Computed values

Calculations on Nb4SiCN2 [I4/mmm] with revPBE (remark: doubtful: the cell and its end members may not have kept one structure) yield a formation energy referenced to the P4/mmm phases of Nb2CN and Nb2SiN of 103.3 meV atom⁻¹.